DFT results

formula, case, theory, remark, result
a-Al2O3 with an OH site density of 7.2 sites/nm², "reaction [C4H9O3P]H* + HfCl4 → [C4H9O3P]HfCl3* + HCl at a full inhibitor layer of butylphosphonic acid (bound by BuPO3H2 + OH* → PC4H10O3* + H2O; 5.4 per nm²), less one molecule per cell,, 1.11 nm² cell, gas at 10 Pa", transition-state theory on ωB97M-V//r2SCAN+rVV10, not checked against measurements; one patch of a glass that a learned potential made; the reference layer relaxed to a lower form; the slab has a lower form; with estimated vibrations, Arrhenius activation energy for reaction from the adsorbed state (250 °C) 0.78 eV; decadic logarithm of the rate coefficient in s⁻¹ for reaction out of the adsorbed state at 250 °C 5.6; lg of the reactive collision probability at the surface at 250 °C -2.6
α-cristobalite SiO2(101) at a coverage of 4.9 Cl nm⁻², "reaction Cl* + SiMe3(NMe2) → NMe2* + SiMe3Cl (SiMe3(NMe2) = (dimethylamino)trimethylsilane), 1.63 nm² cell, gas at 10 Pa", transition-state theory on optB88-vdW//r2SCAN+rVV10, r2SCAN+rVV10 missed its lab check on sticking probabilities, Arrhenius activation energy for reaction from the adsorbed state (250 °C) 1.68 eV; decadic logarithm of the rate coefficient in s⁻¹ for reaction out of the adsorbed state at 250 °C -7.0; log10 of the reverse rate constant in s⁻¹ at 250 °C -7.9; lg of the reactive collision probability at the surface at 250 °C -19.0
"Si(110), with one H on each top Si atom", "reaction Si-H* + B2H6 → Si-B2H5* + H2, 1.25 nm² cell, gas at 10 Pa", transition-state theory on optB88-vdW//r2SCAN+rVV10, r2SCAN+rVV10 missed its lab check on sticking probabilities; a lower path may exist, Arrhenius activation energy for reaction from the adsorbed state (250 °C) 1.72 eV; decadic logarithm of the rate coefficient in s⁻¹ for reaction out of the adsorbed state at 250 °C -5.0; log10 of the reverse rate constant in s⁻¹ at 250 °C 8.3; lg of the reactive collision probability at the surface at 250 °C -17.7
"hydroxylated monoclinic ZrO2(-111), with 4.5 bridging OH per nm²", "reaction Ru(tmm)(CO)3 → Ru(tmm)(CO)2* + CO (Ru(tmm)(CO)3 = tricarbonyl(trimethylenemethane)ruthenium) at a full inhibitor layer of (dimethylamino)trimethylsilane (bound by SiMe3(NMe2) + H* → SiC3H9* + C2H7N; 3.0 per nm²), 1.33 nm² cell, gas at 10 Pa", transition-state theory on r2SCAN+rVV10, "not checked against measurements; from a constrained structure, not a true saddle; with estimated vibrations", "Arrhenius activation energy for reaction from the adsorbed state (250 °C) 3.93 eV; log₁₀ of the Arrhenius prefactor for the surface reaction starting from the adsorbed state, in s⁻¹, at 250 °C 12.9; decadic logarithm of the rate coefficient in s⁻¹ for reaction out of the adsorbed state at 250 °C -25.0; lg of the reactive collision probability at the surface at 250 °C -39.3"
clean ruthenium (0001) surface, "reaction Ru(chd)(CO)3 → Ru(chd)(CO)2* + CO* (Ru(chd)(CO)3 = tricarbonyl(1,3-cyclohexadiene)ruthenium) at a full inhibitor layer of (dimethylamino)trimethylsilane (bound by SiMe3(NMe2) → SiC5H14N* + ½ H2; 1.9 per nm²), 1.57 nm² cell, gas at 10 Pa", transition-state theory on optB88-vdW//r2SCAN+rVV10, "not checked against measurements; from a constrained structure, not a true saddle; the inhibitors move aside, over an unknown barrier; the rate leaves out the wait in a deeper state, so may be far too fast; the top may be a constrained point on the way into the layer; with estimated vibrations", Arrhenius activation energy for reaction from the adsorbed state (250 °C) 0.05 eV; decadic logarithm of the rate coefficient in s⁻¹ for reaction out of the adsorbed state at 250 °C 11.5; log10 of the reverse rate constant in s⁻¹ at 250 °C -5.1; lg of the reactive collision probability at the surface at 250 °C -1.8
pristine (100) surface of TiN, "reaction [C5H4N]* + Hf(NMe2)4 → NMe2* + [C5H4N]Hf(NMe2)3* (Hf(NMe2)4 = tetrakis(dimethylamido)hafnium) at a full inhibitor layer of pyridine (bound by pyridine → C5H4N* + ½ H2; 4.5 per nm²), 1.78 nm² cell, gas at 10 Pa", transition-state theory on r2SCAN+rVV10, "not checked against measurements; from a constrained structure, not a true saddle; with estimated vibrations", "Arrhenius activation energy for reaction from the adsorbed state (250 °C) 5.57 eV; log₁₀ of the Arrhenius prefactor for the surface reaction starting from the adsorbed state, in s⁻¹, at 250 °C 7.8; decadic logarithm of the rate coefficient in s⁻¹ for reaction out of the adsorbed state at 250 °C -45.9; lg of the reactive collision probability at the surface at 250 °C -59.5"
clean tungsten (110) surface, "reaction Hf(NMe2)4 → C8H23HfN4* + H* (by C-H scission; Hf(NMe2)4 = tetrakis(dimethylamido)hafnium) at a full inhibitor layer of isopropanol (bound by iPrOH → C3H7O* + ½ H2; 4.0 per nm²), 1.48 nm² cell, gas at 10 Pa", transition-state theory on rev-vdW-DF2//r2SCAN+rVV10, not checked against measurements; with estimated vibrations, Arrhenius activation energy for reaction from the adsorbed state (250 °C) 1.39 eV; decadic logarithm of the rate coefficient in s⁻¹ for reaction out of the adsorbed state at 250 °C -4.9; lg of the reactive collision probability at the surface at 250 °C -19.3
amorphous Si3N4 with surface densities of 4.3 NH2 and 4.3 NH per nm², "reaction N-H* + Hf(NO3)4 → N-Hf(NO3)3* + HNO3 at a full inhibitor layer of acetic acid (bound by AcOH + NH2* → C2H3O2* + NH3; 4.3 per nm²), 1.16 nm² cell, gas at 10 Pa", transition-state theory on rev-vdW-DF2//r2SCAN+rVV10, "not checked against measurements; from a constrained structure, not a true saddle; its edge-sharing tetrahedra may be unusually reactive; one patch of a glass that a learned potential made; the slab has a lower form; with estimated vibrations", Arrhenius activation energy for reaction from the adsorbed state (250 °C) 1.89 eV; decadic logarithm of the rate coefficient in s⁻¹ for reaction out of the adsorbed state at 250 °C -5.1; log10 of the reverse rate constant in s⁻¹ at 250 °C 12.6; lg of the reactive collision probability at the surface at 250 °C -15.8
a-HfO2 with an OH site density of 6.7 sites/nm², "reaction O-H* + Ru(EtCp)2 → O-Ru(EtCp)* + EtCpH (Ru(EtCp)2 = bis(ethylcyclopentadienyl)ruthenium) at a full inhibitor layer of butanethiol (bound by BuSH + OH* → C4H9S* + H2O; 3.3 per nm²), 1.19 nm² cell, gas at 10 Pa", transition-state theory on ωB97M-V//r2SCAN+rVV10, "not checked against measurements; from a constrained structure, not a true saddle; one patch of a glass that a learned potential made; with estimated vibrations", Arrhenius activation energy for reaction from the adsorbed state (250 °C) 1.72 eV; decadic logarithm of the rate coefficient in s⁻¹ for reaction out of the adsorbed state at 250 °C -4.1; log10 of the reverse rate constant in s⁻¹ at 250 °C 10.1; lg of the reactive collision probability at the surface at 250 °C -14.2
a-TiO2 with an OH site density of 4.1 sites/nm², "reaction O-H* + Hf(NMe2)4 → O-Hf(NMe2)3* + HNMe2 (Hf(NMe2)4 = tetrakis(dimethylamido)hafnium) at a full inhibitor layer of 3-hexyne (bound by hexyne + H* → C6H11*; 2.7 per nm²), less one molecule per cell,, 1.46 nm² cell, gas at 10 Pa", transition-state theory on HSE06-D3(BJ)//r2SCAN+rVV10, "not checked against measurements; from a constrained structure, not a true saddle; one patch of a glass that a learned potential made; the top may be a constrained point on the way into the layer; with estimated vibrations", Arrhenius activation energy for reaction from the adsorbed state (250 °C) 0.41 eV; decadic logarithm of the rate coefficient in s⁻¹ for reaction out of the adsorbed state at 250 °C 8.1; log10 of the reverse rate constant in s⁻¹ at 250 °C -2.1; lg of the reactive collision probability at the surface at 250 °C -3.1
clean copper (111) surface, "reaction Hf(MeCp)2Me(OMe) → Hf(MeCp)2(OMe)* + Me* (Hf(MeCp)2Me(OMe) = methoxo(methyl)bis(methylcyclopentadienyl)hafnium) at a full inhibitor layer of 3-hexyne (bound by hexyne → C6H9* + ½ H2; 2.7 per nm²), 1.48 nm² cell, gas at 10 Pa", transition-state theory on rev-vdW-DF2//r2SCAN+rVV10, "not checked against measurements; an unconfirmed saddle; the inhibitors move aside, over an unknown barrier; with estimated vibrations", Arrhenius activation energy for reaction from the adsorbed state (250 °C) 2.67 eV; decadic logarithm of the rate coefficient in s⁻¹ for reaction out of the adsorbed state at 250 °C -14.2; lg of the reactive collision probability at the surface at 250 °C -28.6
"(0001) surface of wurtzite CoO bearing 5.7 bridging OH groups per square nanometre, representing cobalt native oxide", "reaction O-H* + Hf(NMe2)4 → O-Hf(NMe2)3* + HNMe2 (Hf(NMe2)4 = tetrakis(dimethylamido)hafnium) at a full inhibitor layer of acetic acid (bound by AcOH + OH* → C2H3O2* + H2O; 5.7 per nm²), less one molecule per cell,, 1.40 nm² cell, gas at 10 Pa", transition-state theory on rev-vdW-DF2//r2SCAN+rVV10, not checked against measurements; this method nearly closes the oxide's gap; with estimated vibrations, Arrhenius activation energy for reaction from the adsorbed state (250 °C) 1.37 eV; decadic logarithm of the rate coefficient in s⁻¹ for reaction out of the adsorbed state at 250 °C -5.2; log10 of the reverse rate constant in s⁻¹ at 250 °C 5.1; lg of the reactive collision probability at the surface at 250 °C -18.7
amorphous WO3 with 4.1 OH/nm² (model of the native oxide on W), "reaction O-H* + MoCp2H2 → O-MoH2(C5H5)* + CpH (MoCp2H2 = bis(cyclopentadienyl)dihydridomolybdenum), 1.46 nm² cell, gas at 10 Pa", transition-state theory on rev-vdW-DF2//r2SCAN+rVV10, this method missed its lab check on sticking probabilities; one patch of a glass that a learned potential made, Arrhenius activation energy for reaction from the adsorbed state (250 °C) 0.89 eV; decadic logarithm of the rate coefficient in s⁻¹ for reaction out of the adsorbed state at 250 °C 3.7; log10 of the reverse rate constant in s⁻¹ at 250 °C 10.7; lg of the reactive collision probability at the surface at 250 °C -5.3